{"formula": "Pt3Se4Te2", "case": "2D form", "xc": "PET-OMat-S (machine-learned potential)", "remark": "doubtful: it includes the strain energy of another functional's geometry", "formation energy [eV/atom]": -0.4}
{"formula": "indium(II) selenide", "case": "2D form", "xc": "r2SCAN+rVV10", "ionization energy [eV]": 6.3}
{"formula": "CaZrIr4", "sg": "F-43m", "case": "1 + 1 superlattice", "xc": "PET-OMAD-S (machine-learned potential)", "elastic Debye temperature [K]": 318.2}
{"formula": "indium(II) sulfide", "case": "2D form, double layer, 180° relative rotation, S facing a hollow of the other layer", "xc": "HSE06", "ionization energy [eV]": 6.6}
{"formula": "C38-type manganese aluminum germanide", "xc": "PBEsol", "formation energy [eV/atom]": -0.2}
{"formula": "Sr2MgZnF8", "sg": "P4/mmm, no. 123", "case": "2:2 superlattice", "xc": "HSE06@PBE", "calculated band gap [eV]": 6.5}
{"formula": "ordered NbMo1.5W1.5", "sg": "R-3m, no. 166", "case": "1:1 superlattice", "xc": "PBEsol", "density of states within about 0.4 eV of the Fermi level [states/eV per atom]": 0.475}
{"formula": "CdHgZn2Se4", "sg": "P3m1", "case": "1 + 1 superlattice", "xc": "B3LYP", "calculated band gap [eV]": 1.3}
{"formula": "Ta3CN2", "sg": "P-6m2", "xc": "LDA", "volume [Å³/atom]": 11}
{"formula": "HfSnCl8", "sg": "P2, no. 3", "case": "1:1 superlattice", "xc": "LDA", "remark": "doubtful", "hole mass (harmonic mean over directions) [m_e]": 2.246}
{"formula": "BiSbSe3", "case": "sheet, two layers, parallel, Se over a deeper Se", "xc": "r2SCAN", "remark": "doubtful", "electron affinity [eV]": 5.0}
{"formula": "calcium dichloride", "case": "2D form", "xc": "optB88-vdW", "ionization energy [eV]": 8.3}